DFT results

HSE06 on r²SCAN geometries run on low-density a-InGaZnO4 model with ρ = 5.53 g·cm⁻³, O vacancy (charge +1; the missing O was bonded to 1 In, 1 Ga and 1 Zn; nearest metals Ga at 1.9 Å, In at 2.1 Å, Zn at 2.7 Å, Zn at 2.8 Å and Zn at 3.4 Å) (remark: not checked against measurements; a learned potential made the glass; it may ionize in a larger cell; this form is never the stable one in HSE06) finished: rms EPR linewidth ΔB_rms (whole pattern, In, Ga and H hyperfine structure) = 114.1 mT, standard deviation of the complete electron paramagnetic resonance line shape from hyperfine coupling to all indium, gallium and hydrogen nuclei but the single largest contributor = 42.0 mT, spin participation ratio (as a fraction of a cell of about 170 atoms) = 0.053